DFT results

amorphous InGaZnO4 of low density (5.24 g/cm³), O atom (bonded to 1 In and 2 Ga; 2.90 Å from the defect) at interstitial H (charge +1; as a hydroxyl; nearest metals Ga at 2.4 Å, Ga at 2.5 Å, Ga at 2.5 Å, Ga at 2.6 Å and Zn at 2.8 Å); r2SCAN (remark: not checked against measurements; a learned potential made the glass; without the cell's charged background, about 0.2 eV higher per unit of positive charge; with the core hole its sign may differ); initial-state O 1s binding-energy shift (relative to its element's mean in the defect-free film): 0.10 eV; initial-state O 1s binding-energy shift (relative to the same atom without the defect): 0.09 eV